C10H10Cl6N2O2U in P-1 by r²SCAN+rVV10 → conduction-band density-of-states effective mass 28 m_0, effective density of states at the conduction band edge at 300 K 3.8e+21 cm^-3, energy separation to the next conduction band 0.15 eV, effective mass (holes) 8.9 m_0, m*_DOS,h 8.8 m_0, N_v at 300 K 6.6e+20 cm^-3
Cl6Cs2MnSr in Fm-3m, No. 225 by r²SCAN+U+rVV10 → conduction-band density-of-states effective mass 7.5 m_0, effective density of states at the conduction band edge at 300 K 5.2e+20 cm^-3, energy of the next same-spin conduction band above the lowest conduction band 0.00 eV, effective mass (holes) 20 m_0, m*_DOS,h 18 m_0, N_v at 300 K 2e+21 cm^-3
KNa2CuH4 in I-4 by DFT-r2SCAN → conduction-band density-of-states effective mass 1.3 m_0, effective density of states at the conduction band edge at 300 K 3.9e+19 cm^-3, energy separation to the next conduction band 1.40 eV, effective mass (holes) 1.5 m_0, m*_DOS,h 2.8 m_0, N_v at 300 K 1.1e+20 cm^-3
AgBr5K2Zn in Cmc2_1, No. 36 by r²SCAN+rVV10 → conduction-band density-of-states effective mass 0.41 m_0, effective density of states at the conduction band edge at 300 K 6.5e+18 cm^-3, energy separation to the next conduction band 0.63 eV, effective mass (holes) 2.2 m_0, m*_DOS,h 4.3 m_0, N_v at 300 K 2.2e+20 cm^-3
BaH3NaPd in P6_3/mmc, No. 194 by DFT-r2SCAN → conduction-band density-of-states effective mass 2.2 m_0, effective density of states at the conduction band edge at 300 K 8e+19 cm^-3, energy separation to the next conduction band 0.00 eV, effective mass (holes) 0.90 m_0, m*_DOS,h 1.9 m_0, N_v at 300 K 6.6e+19 cm^-3
HfO6V2 in Cm, No. 8 by r²SCAN+U → conduction-band density-of-states effective mass 7.5 m_0, effective density of states at the conduction band edge at 300 K 5.1e+20 cm^-3, energy of the next same-spin conduction band above the lowest conduction band 0.17 eV, effective mass (holes) 20 m_0, m*_DOS,h 18 m_0, N_v at 300 K 1.9e+21 cm^-3
melilite-type Na2O7V2Zn by DFT-r2SCAN → conduction-band density-of-states effective mass 22 m_0, effective density of states at the conduction band edge at 300 K 2.5e+21 cm^-3, energy separation to the next conduction band 0.00 eV, effective mass (holes) 4.9 m_0, m*_DOS,h 5.1 m_0, N_v at 300 K 2.9e+20 cm^-3
K4O8Pb3 in R-3m, No. 166 by DFT-r2SCAN → conduction-band density-of-states effective mass 0.41 m_0, effective density of states at the conduction band edge at 300 K 6.6e+18 cm^-3, energy separation to the next conduction band 2.18 eV, effective mass (holes) 5.4 m_0, m*_DOS,h 13 m_0, N_v at 300 K 1.2e+21 cm^-3
Cd2PdPuO6 in C2/m by DFT-r2SCAN → conduction-band density-of-states effective mass 4.7 m_0, effective density of states at the conduction band edge at 300 K 2.6e+20 cm^-3, energy of the next same-spin conduction band above the lowest conduction band 0.08 eV, effective mass (holes) 3.5 m_0, m*_DOS,h 7.1 m_0, N_v at 300 K 4.7e+20 cm^-3
O2Pa2S2Se in R-3m, No. 166 by r²SCAN+rVV10 → conduction-band density-of-states effective mass 4.8 m_0, effective density of states at the conduction band edge at 300 K 2.6e+20 cm^-3, energy separation to the next conduction band 0.20 eV, effective mass (holes) 0.72 m_0, m*_DOS,h 1.7 m_0, N_v at 300 K 5.3e+19 cm^-3
FeNa3O8Tl3 in C2/m, No. 12 by DFT-r2SCAN → conduction-band density-of-states effective mass 0.49 m_0, effective density of states at the conduction band edge at 300 K 8.6e+18 cm^-3, energy of the next same-spin conduction band above the lowest conduction band 0.58 eV, effective mass (holes) 2.5 m_0, m*_DOS,h 3.7 m_0, N_v at 300 K 1.8e+20 cm^-3
Ac2O(CN2)2 in C2/c by DFT-r2SCAN → conduction-band density-of-states effective mass 1.8 m_0, effective density of states at the conduction band edge at 300 K 6.1e+19 cm^-3, energy separation to the next conduction band 0.37 eV, effective mass (holes) 1.8 m_0, m*_DOS,h 3.6 m_0, N_v at 300 K 1.7e+20 cm^-3
AsSr in P-62m, No. 189 by r²SCAN+rVV10 → conduction-band density-of-states effective mass 0.45 m_0, effective density of states at the conduction band edge at 300 K 7.5e+18 cm^-3, energy separation to the next conduction band 0.39 eV, effective mass (holes) 0.64 m_0, m*_DOS,h 1.0 m_0, N_v at 300 K 2.5e+19 cm^-3
K2Na4BiSb in P-6m2 by r²SCAN+rVV10 → conduction-band density-of-states effective mass 0.079 m_0, effective density of states at the conduction band edge at 300 K 5.6e+17 cm^-3, energy separation to the next conduction band 1.48 eV, effective mass (holes) 1.0 m_0, m*_DOS,h 3.5 m_0, N_v at 300 K 1.7e+20 cm^-3
C31H26N2O4S2 in P1, No. 1 by r²SCAN+rVV10 → conduction-band density-of-states effective mass 7.9 m_0, effective density of states at the conduction band edge at 300 K 5.6e+20 cm^-3, energy separation to the next conduction band 0.74 eV, effective mass (holes) 37 m_0, m*_DOS,h 12 m_0, N_v at 300 K 1.1e+21 cm^-3
SrHBr in P4/nmm by DFT-r2SCAN → conduction-band density-of-states effective mass 0.55 m_0, effective density of states at the conduction band edge at 300 K 1e+19 cm^-3, energy separation to the next conduction band 0.62 eV, effective mass (holes) 0.95 m_0, m*_DOS,h 1.1 m_0, N_v at 300 K 3e+19 cm^-3